1. α-cristobalite SiO2(101) slab with single (Q3) silanols at a coverage of 4.9 nm⁻², C atom (in C2H8NOSi; bonded to 3 H and N; one of 2 alike) of the adsorbed product of the step O-SiH(NMe2)2* + H2O → O-SiH(NMe2)(OH)* + HNMe2 (earlier: SiH(NMe2)3 binds at O-H and loses NMe2 as HNMe2), θ = 0.61 nm⁻²: PBEsol ΔSCF on r2SCAN+rVV10 geometries (remark: not checked against measurements; the product may have lower forms) C 1s core-electron binding energy shift (ΔCEBE) from C attached to 3 H and one N in gaseous (Me2N)3SiH 0.15 eV